Computed values

formula & space group & case & method & remark & result \\
\hline
ZrTa$_4$C$_5$ & R$\bar{3}$m & uniaxial strain ∥ [0001]: +1.6% & PBEsol & - & density of states within about 0.2 eV of the Fermi energy 0.287 states/eV per atom; elastic strain energy 3.898 meV/atom; stress along the uniaxial loading direction (positive for tension) 6.914 GPa \\
Pt2SSe3 & P3m1 & +1.2% uniaxial strain along [11-20] & PBE & doubtful & density of states within about 0.2 eV of the Fermi energy 0.211 states/eV per atom \\